formula, symmetry, theory, 3d-projected electron count per Ni site in the occupied bands, centroid of the occupied Ni 3d PDOS (E_F = 0) [eV], 4d-projected electron count per Rh site in the occupied bands, centroid of the occupied Rh 4d PDOS (E_F = 0) [eV], 4s-projected electron count per As site in the occupied bands, centroid of the occupied As 4s PDOS (E_F = 0) [eV]
Sr₂NiRh₄As₃, P-4m2, DFT (r2SCAN), 8.8, -1.88, 8.5, -2.80, 1.6, -11.94